First-principles data

Compound; Space group; Method; Formation energy [eV/atom]
Ba3Gd2P4S16; #60; PBE; -1.20
PdSe; P42/mbc; r²SCANh; -0.46